Calculated properties

1. Si0.5Ge0.5(100)-(2×1), one H per dimer atom, with 0.8 HF nm⁻² adsorbed, removal of one surface atom as GeH2(g), surface unit cell of 1.23 nm²: rev-vdW-DF2//r2SCAN+rVV10 (remark: not checked against measurements; a rebuilt layer, which a real surface needn't reach; an upper bound; one random arrangement of the alloy) lowest removal energy found among the sites, with any ligands supplied by the surface 3.50 eV
2. H2O adsorbed on fluorinated bixbyite Y2O3(111), with 3.1 bridging F per nm², coverage 0.52 per nm², intact: HSE06-D3//r2SCAN+rVV10 (remark: not checked against measurements) E_ads (negative for stable adsorption) -1.12 eV
3. half-Heusler MgCuSn, monocrystalline with (001) top facet, current flow along [110], zero surface specularity: r2SCAN + a Boltzmann size-effect model (remark: not checked against measurements; its bulk resistivity comes from a calculation that missed its lab check) ρ_film (5 nm, 295 K) 15.5 μΩ·cm, ρ_film (10 nm, 295 K) 11.2 μΩ·cm, ρ_film (20 nm, 295 K) 8.57 μΩ·cm
4. (2×1) Si(100) with one hydrogen atom chemisorbed on each atom of the surface dimers, etch step (*Si)2(*SiH)SiH + H2O2(g) → (*Si)2SiH(OH) + *SiH(OH) (H2O2 breaking the Si-Si dimer bond; biaxially strained by +2%), 1.23 nm² supercell: HSE06-D3(BJ)//r2SCAN+rVV10 (remark: not checked against measurements) product energy relative to the separated reactants -5.19 eV
5. zinc-blende gallium arsenide, Sb substituting for Ga, charge +2, atom: Ga with 4 As at 2.44 to 2.50 Å, 4.1 Å from the defect: r2SCAN meta-GGA ground-state partial charge on gallium from Bader analysis 0.66 e, change in Ga Bader charge relative to the perfect crystal -0.01 e
6. clean W(110) surface, reaction Hf(MeCp)2Me(OMe) → C14H19HfO* + H* (by C-H scission; Hf(MeCp)2Me(OMe) = methoxo(methyl)bis(methylcyclopentadienyl)hafnium) at a full inhibitor layer of butanal (bound by butanal → C4H7O* + ½ H2; 4.0 per nm²), less one molecule per cell,, 1.48 nm² surface unit cell: rev-vdW-DF2//r2SCAN+rVV10 (remark: not checked against measurements) transition-state energy relative to the separated reactants 0.34 eV, barrier height measured from the adsorbed state 1.28 eV, ΔETS, inhibited minus uninhibited surface, each at its best site 2.73 eV, reaction energy to the adsorbed products, relative to the separated reactants -0.25 eV
7. gaseous MoCpF, name: (cyclopentadienyl)fluoromolybdenum: ωB97M-V without VV10//ωB97X-D3(BJ) total dipole moment 2.76 D
8. surface reaction AlCl3(ads) + RhCl3(ads) → AlCl4(ads) + RhCl2(ads) on Al/Rh-terminated RhAl(110): RPBE//rev-vdW-DF2 (remark: close to its periodic image, so may depend on the cell's size; an earlier saddle may be higher; further bonds break past the saddle) activation energy relative to the separately adsorbed reactants 0.30 eV
9. F at the Σ13 (510)[001] symmetric tilt grain boundary in bcc Mo, A = 0.76 nm² per solute: DFT (PBEsol) (remark: the same calculation in r2SCAN missed its lab check) min E_seg vs. substitutional solute in bulk Mo (E_seg < 0: segregation favored) -2.81 eV
10. InGaZnO4 in a low-density amorphous state at 4.75 g/cm³, O atom (bonded to 1 In, 1 Ga and 1 Zn; 2.76 Å from the defect) at an O vacancy holding two H (charge 0; as two H on metals; the missing O was bonded to 2 In, 1 Ga and 1 Zn; nearest metals In at 2.0 Å, Ga at 2.3 Å, In at 2.5 Å, Zn at 2.5 Å and Zn at 3.4 Å): HSE06 on r2SCAN geometries (remark: such values missed their lab check; a learned potential made the glass) ¹⁷O NMR quadrupolar coupling parameter C_Q 5.26 MHz
11. Si2N2O (Cmc21), O on N's site next to a vacancy of N, charge +1, spin 1/2, about C1 symmetry, nucleus: Si with 1 O at 1.62 Å and 2 N at 1.71 to 1.73 Å, 3.31 Å from the atom with the most spin: HSE06 hybrid DFT (remark: this charge is never the stable one) net unpaired spin inside the atomic Voronoi polyhedron 0.159 electrons, s-orbital spin population in the atom's PAW sphere 0.026 electrons, Np↑ − Np↓ in the atom's PAW sphere 0.051 electrons, d-projected spin magnetization within the atom's PAW sphere 0.010 electrons
12. monoclinic zirconia, Ru substituting for Zr, spin state with total moment 0 μB for defect charge -2 and 1 μB for defect charge -3: DD-r2SCAN (remark: one charge is never the lowest (negative U)) (−2/−3) defect level above the top of the valence band 5.37 eV, (−2/−3) defect level below the bottom of the conduction band 0.64 eV